Computed values

Calculations on BaCaOSe (space group P4/mmm) (at 4.5 GPa) with HSE06@PBE yield a theoretical Eg^dir of 3.096 eV.